DFT results

At the GGA-PBEsol level, Cd4Zn3HgSe4Te4 (space group Cm) shows a formation energy from the elements of -0.40 eV/atom. According to r²SCAN, B12Pu (space group Fm-3m, no. 225) (remark: doubtful: it includes the strain energy of another functional's geometry) has a formation energy from the elements of -0.29 eV/atom. According to r²SCAN+rVV10, CoPd2Sc4Zn (space group R-3m, no. 166) has a formation energy from the elements of -0.61 eV/atom. According to r²SCAN-L, SnPb3Se4 (space group C2/m) (remark: doubtful: it includes the strain energy of another functional's geometry) has a formation energy from the elements of -0.44 eV/atom. At the GAM level, Se3Tl2 (space group C2/c, no. 15) (remark: doubtful: it includes the strain energy of another functional's geometry) shows a formation energy from the elements of -0.11 eV/atom. According to AM05, NbPt3 (space group I4/mmm, no. 139) has a formation energy from the elements of -0.68 eV/atom. According to GGA-PBEsol, CuMnTe2 (space group P-4m2, no. 115) has a formation energy from the elements of 0.03 eV/atom. According to HSE, Al7Co3Ni2Pt2 (space group P2/m, no. 10) (remark: doubtful: it includes the strain energy of another functional's geometry) has a formation energy from the elements of -0.82 eV/atom.